We ran hybrid DFT (HSE06) on a regular C-C bond site near the 4H-SiC/SiO₂ interface (polar (0001)/(000-1) faces, model 4) (distance from interface 1 1.1 Å, within 4H-SiC, (0001) Si-face in contact with SiO₂) (remark: one site in one model; shallow levels aren't counted) and found that its most stable charge state from the VBM to the CBM of 4H-SiC is 0.00 e.
When a C dangling bond with three Si neighbors and an added H atom near the 4H-SiC(0001)/Al₂O₃ interface (distance from interface 2 1.0 Å, within 4H-SiC, (000-1) C-face in contact with Al₂O₃) is calculated with hybrid DFT (HSE06) (remark: one site in one model; shallow levels aren't counted; a lower structure may be missing; a lower state of another sort isn't counted), the most stable charge state from the VBM to the CBM of 4H-SiC is 0.00 e.